Simulation summary

detailed balance with unit sticking on optB88-vdW//rev-vdW-DF2 gives a 1,3-cyclohexadiene molecule adsorbed on the (111) surface of molybdenum (chd: 1,3-cyclohexadiene) (remark: the same calculation in rev-vdW-DF2 missed its lab check on binding energies) a common logarithm of the desorption rate coefficient k_des in s⁻¹ at 200 °C of -7.5, a common logarithm of the desorption rate coefficient k_des in s⁻¹ at 300 °C of -3.0 and a common logarithm of the desorption rate coefficient k_des in s⁻¹ at 400 °C of 0.1.